* Cu₃O₄ (Fd3̄m, no. 227): DFT-PBEsol density of states N(E) averaged over approximately EF ± 0.4 eV 0.899 states/eV per atom, spin polarization ratio near the Fermi energy 18.20 %, largest on-site spin moment 0.475 Bohr magnetons
* HgCdMg₂Te₄ (P1, no. 1), neutral Hg vacancy, 32-atom supercell: DFT-PBEsol (remark: doubtful) total spin moment per cell 0.066 Bohr magnetons
* Al2AsPO8 (I-4): revTPSS (remark: doubtful: it includes the strain energy of another functional's geometry) energy relative to the composition-weighted average of AlAsO₄ and AlPO₄ in their I4̄ forms 1.763 meV per atom
* antifluorite Na2Se (Fm-3m), (110) surface, 19.4 Å film: PET-OMat-S (machine-learned potential) surface energy 0.3 J/m2
* Sn₄Ni₃Co₃S₄ (Cm, no. 8): SevenNet-l3i5 (machine-learned potential) atomic volume 16 A^3/atom
* RuPd2NiGe2 (P-4m2), neutral Ni vacancy, 24-atom cell: DFT-r2SCAN density of states N(E) averaged over approximately EF ± 0.4 eV 0.524 states/eV per atom
* MoWTe₄ (Cm, no. 8), 2D sheet, 1L: rev-vdW-DF2 me* 0.45 m_e
* dinickel boride(101) surface (I4/mcm, no. 140), slab thickness = 6.4 Å: PET-OMat-S (machine-learned potential) surface energy 2.3 J/m2
* InSb3Se2STe3, sheet: HSE06@PBE (remark: doubtful) E_vac − E_CBM 4.6 eV
* Cs₂SiAs₂ (Ibam, no. 72), neutral Cs vacancy, 30-atom supercell: DFT-PBEsol average outward relaxation of the first-neighbor shell around the defect -0.057 Å, maximum host-atom displacement 0.315 Å
* SnTiS₂Se₂ (C2/m, no. 12), 2D sheet, 2L: optB88-vdW density of states N(E) averaged over approximately EF ± 0.2 eV 0.246 states/eV per atom
* quartz (silicon dioxide) (P3₁21, no. 152), H on the O site, 1 out of 18: DFT-PBEsol lattice parameter c 5.395 Å, mean distance between the dopant and its 2 nearest neighbours 1.865 Å, relative variation of the volume per atom 4.564 %